| Compound | System | Method | Remark | Shortest bond from adsorbate Cl to surface Y [Å] | Shortest bond from adsorbate Ti to surface O [Å] | Largest change in Ti-Cl bond length on adsorption [Å] |
|---|---|---|---|---|---|---|
| TiCl4 on C-type (bixbyite) Y2O3(111) after fluorination to 9.3 F per square nanometre | molecularly adsorbed at 0.52 per nm² | r2SCAN+rVV10 | one of several forms of this termination | 2.79 | 1.75 | 0.259 |